{"compound": "PtAl2 (platinum dialuminide)", "space_group": "I4/mcm, no. 140", "system": "(100) face, d_slab = 6.1 Å", "method": "PBE", "WF [eV]": 3.81}
{"compound": "TaSiC2", "space_group": "P63mc", "method": "PBE", "unit-cell edge length a [Å]": 3.212, "lattice constant c [Å]": 11.13}
{"compound": "Li2SnN2", "space_group": "P-3m1", "system": "(10-11) surface, 7.5 Å film", "method": "PBE+D3(BJ)", "calculated VBM–CBM gap [eV]": 0.88}
{"compound": "HfCoNiSi2 (100) surface", "space_group": "I-4m2, no. 119", "system": "d_slab = 5.5 Å", "method": "AM05", "remark": "doubtful: the cell's symmetry or starting geometry may have kept it from a lower structure", "density of states N(E) averaged over approximately E_F ± 0.2 eV [states/eV per atom]": 0.981}
{"compound": "Si2GeC", "space_group": "P63mc", "system": "B substituting for C, 1 in 8", "method": "LDA", "density of states N(E) averaged over approximately E_F ± 0.4 eV [states/eV per atom]": 0.159}
{"compound": "CdHgTe2", "space_group": "P3m1", "system": "(11-20) surface, 11.5 Å film", "method": "PET-MAD-S 1.6 (machine-learned potential)", "specific surface energy [J m-2]": 0.21}
{"compound": "Ga3AsSb2", "space_group": "P3m1", "system": "neutral As vacancy, 24-atom cell", "method": "PBE", "density of states N(E) averaged over approximately E_F ± 0.4 eV [states/eV per atom]": 0.169}
{"compound": "CrB-type niobium monoboride (001) surface", "space_group": "Cmcm, no. 63", "system": "d_slab = 7.9 Å", "method": "PBEsol", "average nearest-neighbour interatomic distance [Å]": 2.056, "distance between the top and bottom atomic planes of the slab [Å]": 6.170, "minimum nearest-neighbour distance [Å]": 1.764}